Calculated properties

Task: estimate the r²SCAN+rVV10 result for a bilayer of GaSe-type Ga2SSe (S-Ga-Ga-Se from the bottom) on GaSe-type Ga2SSe (Se-Ga-Ga-S from the bottom) sliding from AbbA BccB to AbbA CaaC stacking (sites lettered from the bottom, anions in capitals) (remark: not checked against measurements).
Answer: lateral sliding barrier divided by the in-plane cell area 1.311 meV Å⁻², monolayer 2D elastic constant C11 88.6 N/m and monolayer 2D elastic constant C12 21.9 N/m